How well do first-principles methods describe NaCl-type KBr?

Poisson's ratio: calculated: AM05 0.258; r2SCAN meta-GGA 0.271; BLYP 0.252; SevenNet-0 (machine-learned potential) 0.148; PET-OMAD-S (machine-learned potential) 0.276; vdW-DF2 0.273; revTPSS 0.26; DFT (PBEsol) 0.276; r2SCAN+rVV10 0.278; DFT-LDA 0.295; HSE06 hybrid DFT 0.265; DFT (PBE) 0.265; PBE+D3 0.278; PBE0 0.265 | experiment: 0.276 (rock salt, single crystal, 300 K, Hill average of single-crystal constants, ultrasonic pulse); 0.283 (NaCl structure, polycrystal, 298 K, Voigt-Reuss-Hill average of single-crystal constants, from single-crystal elastic constants); 0.3 (rocksalt)
Pressure slope of the gap: calculated: r2SCAN+rVV10 169 meV/GPa | experiment: 180 meV/GPa (NaCl structure, from exciton energy shift)
Melting point: calculated: r2SCAN meta-GGA 908.5 K | experiment: 734 °C, or 1007 K (fcc); 735 °C, or 1008 K; 730 °C, or 1003 K (cubic, single crystal)
Electronic dielectric constant: calculated: RPBE 2.34; B3LYP 2.36; PBE0 2.39; r2SCAN+rVV10 with independent particles and HSE06's gap, on the r2SCAN+rVV10 structure 2.59; DFT-LDA 2.659; r2SCAN meta-GGA 2.445; r2SCAN, on the r2SCAN+rVV10 structure 2.48; HSE06+D3 2.48; r2SCANh 2.41; DFT (PBEsol) 2.615; BLYP 2.427; DFT (PBE) 2.499; HSE06 hybrid DFT 2.39; HSEsol 2.47 | experiment: 2.44; 2.33 (rock-salt, square of optical refractive index); 2.39 (rock salt); 2.43 (square of refractive index)
Lattice constant a: calculated: DFT-LDA 6.373 Å; LAK 6.546 Å; BLYP 6.816 Å; rVV10 6.554 Å; DFT (PBE) 6.703 Å; MS2 6.603 Å; vdW-DF-cx 6.601 Å; revPBE+D3 6.614 Å; HSE06 hybrid DFT 6.664 Å; revTPSS 6.681 Å; PBE0 6.661 Å; revPBE 6.892 Å; r2SCAN meta-GGA 6.609 Å; DFT (PBEsol) 6.555 Å | experiment: 6.57 Å (cubic); 6.59 Å (298 K)
Density: calculated: HSE06 hybrid DFT 2.666 g/cm³; r2SCAN0 2.75 g/cm³; vdW-DF-cx 2.75 g/cm³; DFT (PBEsol) 2.806 g/cm³; optB86b-vdW 2.8 g/cm³; HSEsol 2.81 g/cm³; DFT (PBE) 2.62 g/cm³; r2SCAN+rVV10 2.83 g/cm³; r2SCAN meta-GGA 2.739 g/cm³ | experiment: 2.76 g/cm³ (single crystal, 300 K); 2.75 g/cm³ (NaCl type, 293 K, X-ray); 2.744 g/cm³ (298 K)